1. (110) surface of molybdenum with a 2×1 superstructure of oxygen in threefold hollows at half-monolayer coverage, C atom (bonded to 3 H and C; 2.5 Å above the adsorbate-free surface's top heavy atom) of intact adsorbed acetylacetone (enol), coverage = 0.89/nm2: r²SCAN on r²SCAN+rVV10 geometries (remark: at best metastable, as a reacted form is lower) ground-state Bader charge of C 0.05 e, Bader charge of C with the core hole (hole charge included) -1.13 e, screening electrons gained by the adsorbate with the core hole (Bader count, which overstates charge transfer) 0.62